[RPBE on r²SCAN geometries] divanadium nitride (space group P-31m), zinc impurity atoms dissolved, rich limits set by the pure elements or spontaneous vacancies, ignoring other compounds (remark: not checked against measurements): equilibrium activation energy for diffusion by the interstitial mechanism, relative to its most stable site (V-rich limit) = 3.90 eV, equilibrium activation energy for diffusion by the interstitial mechanism, relative to its most stable site (N-rich limit) = 5.18 eV
[optB86b-vdW on r²SCAN geometries] nickel disilicide (space group Fm-3m), iridium impurity atoms dissolved, rich limits set by the pure elements or spontaneous vacancies, ignoring other compounds (remark: not checked against measurements): equilibrium activation energy for diffusion by the interstitial mechanism, relative to its most stable site (Ni-rich limit) = 4.32 eV, equilibrium activation energy for diffusion by the interstitial mechanism, relative to its most stable site (Si-rich limit) = 4.87 eV
[RPBE on r²SCAN geometries] IrSi (space group Pnma), dissolved W, rich limits set by the pure elements or spontaneous vacancies, ignoring other compounds (remark: not checked against measurements): equilibrium activation energy for diffusion by the interstitial mechanism, relative to its most stable site (Ir-rich limit) = 3.69 eV, equilibrium activation energy for diffusion by the interstitial mechanism, relative to its most stable site (Si-rich limit) = 4.32 eV
[r²SCAN] tantalum(IV) carbide (space group Fm-3m), rhenium impurity atoms dissolved, rich limits set by the pure elements or spontaneous vacancies, ignoring other compounds (remark: not checked against measurements): equilibrium activation energy for diffusion by the interstitial mechanism, relative to its most stable site (Ta-rich limit) = 9.49 eV, equilibrium activation energy for diffusion by the interstitial mechanism, relative to its most stable site (C-rich limit) = 10.12 eV
[PBEsol on r²SCAN geometries] zirconium boride (space group P6/mmm), sodium impurity atoms dissolved, rich limits set by the pure elements or spontaneous vacancies, ignoring other compounds (remark: not checked against measurements; may not be converged with the cell's size; this route is in doubt): equilibrium activation energy for diffusion by the interstitial mechanism, relative to its most stable site (Zr-rich limit) = 7.70 eV, equilibrium activation energy for diffusion by the interstitial mechanism, relative to its most stable site (B-rich limit) = 10.95 eV
[PBEsol on r²SCAN geometries] Mo3Si (space group Pm-3n), dissolved Zn, rich limits set by the pure elements or spontaneous vacancies, ignoring other compounds (remark: not checked against measurements): equilibrium activation energy for diffusion by the interstitial mechanism, relative to its most stable site (Mo-rich limit) = 7.30 eV, equilibrium activation energy for diffusion by the interstitial mechanism, relative to its most stable site (Si-rich limit) = 5.82 eV
[r²SCAN] W2C (space group P-31m), dissolved Sn, rich limits set by the pure elements or spontaneous vacancies, ignoring other compounds (remark: not checked against measurements; a lower, disordered structure isn't counted; this route is in doubt): equilibrium activation energy for diffusion by the interstitial mechanism, relative to its most stable site (W-rich limit) = 5.74 eV, equilibrium activation energy for diffusion by the interstitial mechanism, relative to its most stable site (C-rich limit) = 5.78 eV
[PBEsol on r²SCAN geometries] HfB2 (space group P6/mmm), dissolved Al, rich limits set by the pure elements or spontaneous vacancies, ignoring other compounds (remark: not checked against measurements; may not be converged with the cell's size; this route is in doubt): equilibrium activation energy for diffusion by the interstitial mechanism, relative to its most stable site (Hf-rich limit) = 10.96 eV, equilibrium activation energy for diffusion by the interstitial mechanism, relative to its most stable site (B-rich limit) = 12.95 eV
[r²SCAN] vanadium(III) nitride (space group P-6m2), zinc impurity atoms dissolved, rich limits set by the pure elements or spontaneous vacancies, ignoring other compounds (remark: not checked against measurements; a structure wasn't relaxed in its final electronic state): equilibrium activation energy for diffusion by the interstitial mechanism, relative to its most stable site (V-rich limit) = 7.43 eV, equilibrium activation energy for diffusion by the interstitial mechanism, relative to its most stable site (N-rich limit) = 10.14 eV
[optB86b-vdW on r²SCAN geometries] titanium(IV) carbide (space group Fm-3m), cadmium impurity atoms dissolved, rich limits set by the pure elements or spontaneous vacancies, ignoring other compounds (remark: not checked against measurements): equilibrium activation energy for diffusion by the interstitial mechanism, relative to its most stable site (Ti-rich limit) = 8.07 eV, equilibrium activation energy for diffusion by the interstitial mechanism, relative to its most stable site (C-rich limit) = 7.20 eV
[r²SCAN] titanium (space group P63/mmc), iridium impurity atoms dissolved (remark: this method missed its lab check): equilibrium activation enthalpy of interstitial diffusion, with its most stable site as the zero of energy = 1.80 eV
[r²SCAN] tantalum disilicide (space group P6222), tin impurity atoms dissolved, rich limits set by the pure elements or spontaneous vacancies, ignoring other compounds (remark: not checked against measurements): equilibrium activation energy for diffusion by the interstitial mechanism, relative to its most stable site (Ta-rich limit) = 6.96 eV, equilibrium activation energy for diffusion by the interstitial mechanism, relative to its most stable site (Si-rich limit) = 6.28 eV
[PBEsol on r²SCAN geometries] rhodium monosilicide (space group Pnma), osmium impurity atoms dissolved, rich limits set by the pure elements or spontaneous vacancies, ignoring other compounds (remark: not checked against measurements): equilibrium activation energy for diffusion by the interstitial mechanism, relative to its most stable site (Rh-rich limit) = 4.26 eV, equilibrium activation energy for diffusion by the interstitial mechanism, relative to its most stable site (Si-rich limit) = 6.03 eV
[optB86b-vdW on r²SCAN geometries] zirconium(IV) carbide (space group Fm-3m), molybdenum impurity atoms dissolved, rich limits set by the pure elements or spontaneous vacancies, ignoring other compounds (remark: not checked against measurements): equilibrium activation energy for diffusion by the interstitial mechanism, relative to its most stable site (Zr-rich limit) = 8.16 eV, equilibrium activation energy for diffusion by the interstitial mechanism, relative to its most stable site (C-rich limit) = 9.34 eV
[optB86b-vdW on r²SCAN geometries] tantalum(III) nitride (space group P-62m), vanadium impurity atoms dissolved, rich limits set by the pure elements or spontaneous vacancies, ignoring other compounds (remark: not checked against measurements; may not be converged with the cell's size; this route is in doubt): equilibrium activation energy for diffusion by the interstitial mechanism, relative to its most stable site (Ta-rich limit) = 8.27 eV, equilibrium activation energy for diffusion by the interstitial mechanism, relative to its most stable site (N-rich limit) = 10.95 eV
[optB86b-vdW on r²SCAN geometries] titanium disilicide (space group Fddd), beryllium impurity atoms dissolved, rich limits set by the pure elements or spontaneous vacancies, ignoring other compounds (remark: not checked against measurements): equilibrium activation energy for diffusion by the interstitial mechanism, relative to its most stable site (Ti-rich limit) = 1.96 eV, equilibrium activation energy for diffusion by the interstitial mechanism, relative to its most stable site (Si-rich limit) = 1.36 eV
[optB86b-vdW on r²SCAN geometries] tungsten mononitride (space group Pm-3m), lanthanum impurity atoms dissolved, rich limits set by the pure elements or spontaneous vacancies, ignoring other compounds (remark: not checked against measurements; a lower resting form isn't counted; this route is in doubt): equilibrium activation energy for diffusion by the interstitial mechanism, relative to its most stable site (W-rich limit) = 5.57 eV, equilibrium activation energy for diffusion by the interstitial mechanism, relative to its most stable site (N-rich limit) = 5.95 eV
[PBEsol on r²SCAN geometries] molybdenum monophosphide (space group P-6m2), osmium impurity atoms dissolved, rich limits set by the pure elements or spontaneous vacancies, ignoring other compounds (remark: not checked against measurements): equilibrium activation energy for diffusion by the interstitial mechanism, relative to its most stable site (Mo-rich limit) = 6.61 eV, equilibrium activation energy for diffusion by the interstitial mechanism, relative to its most stable site (P-rich limit) = 8.14 eV
[RPBE on r²SCAN geometries] molybdenum mononitride (space group Pnma), niobium impurity atoms dissolved, rich limits set by the pure elements or spontaneous vacancies, ignoring other compounds (remark: not checked against measurements; the perfect host can distort, which makes this less sure; this route is in doubt): equilibrium activation energy for diffusion by the interstitial mechanism, relative to its most stable site (Mo-rich limit) = 10.12 eV, equilibrium activation energy for diffusion by the interstitial mechanism, relative to its most stable site (N-rich limit) = 10.56 eV
[r²SCAN] hafnium(IV) carbide (space group Fm-3m), tantalum impurity atoms dissolved, rich limits set by the pure elements or spontaneous vacancies, ignoring other compounds (remark: not checked against measurements): equilibrium activation energy for diffusion by the interstitial mechanism, relative to its most stable site (Hf-rich limit) = 11.93 eV, equilibrium activation energy for diffusion by the interstitial mechanism, relative to its most stable site (C-rich limit) = 13.38 eV
[optB86b-vdW on r²SCAN geometries] Mo2C (space group Pbcn), dissolved V, rich limits set by the pure elements or spontaneous vacancies, ignoring other compounds (remark: not checked against measurements): equilibrium activation energy for diffusion by the interstitial mechanism, relative to its most stable site (Mo-rich limit) = 5.50 eV, equilibrium activation energy for diffusion by the interstitial mechanism, relative to its most stable site (C-rich limit) = 5.78 eV
[r²SCAN] dipalladium silicide (space group P-62m), molybdenum impurity atoms dissolved, rich limits set by the pure elements or spontaneous vacancies, ignoring other compounds (remark: not checked against measurements; a lower, disordered structure isn't counted; this route is in doubt): equilibrium activation energy for diffusion by the interstitial mechanism, relative to its most stable site (Pd-rich limit) = 2.82 eV, equilibrium activation energy for diffusion by the interstitial mechanism, relative to its most stable site (Si-rich limit) = 3.53 eV
[r²SCAN] tantalum heminitride (space group P-31m), zinc impurity atoms dissolved, rich limits set by the pure elements or spontaneous vacancies, ignoring other compounds (remark: not checked against measurements): equilibrium activation energy for diffusion by the interstitial mechanism, relative to its most stable site (Ta-rich limit) = 4.72 eV, equilibrium activation energy for diffusion by the interstitial mechanism, relative to its most stable site (N-rich limit) = 6.26 eV
[optB86b-vdW on r²SCAN geometries] TiSi (space group Pnma), dissolved Fe, rich limits set by the pure elements or spontaneous vacancies, ignoring other compounds (remark: not checked against measurements): equilibrium activation energy for diffusion by the interstitial mechanism, relative to its most stable site (Ti-rich limit) = 3.52 eV, equilibrium activation energy for diffusion by the interstitial mechanism, relative to its most stable site (Si-rich limit) = 2.83 eV
[optB86b-vdW on r²SCAN geometries] Hf (space group P63/mmc), dissolved Si (remark: the same calculation in r2SCAN missed its lab check): equilibrium activation enthalpy of interstitial diffusion, with its most stable site as the zero of energy = 2.48 eV
[RPBE on r²SCAN geometries] CoSi2 (space group Fm-3m), dissolved Zn, rich limits set by the pure elements or spontaneous vacancies, ignoring other compounds (remark: not checked against measurements): equilibrium activation energy for diffusion by the interstitial mechanism, relative to its most stable site (Co-rich limit) = 3.53 eV, equilibrium activation energy for diffusion by the interstitial mechanism, relative to its most stable site (Si-rich limit) = 3.19 eV
[RPBE on r²SCAN geometries] zirconium disilicide (space group Cmcm), indium impurity atoms dissolved, rich limits set by the pure elements or spontaneous vacancies, ignoring other compounds (remark: not checked against measurements): equilibrium activation energy for diffusion by the interstitial mechanism, relative to its most stable site (Zr-rich limit) = 5.55 eV, equilibrium activation energy for diffusion by the interstitial mechanism, relative to its most stable site (Si-rich limit) = 4.72 eV